Ag2P2Si (Ibam, orthorhombic) by hybrid DFT (HSE06) => computed least direct gap 1.00 eV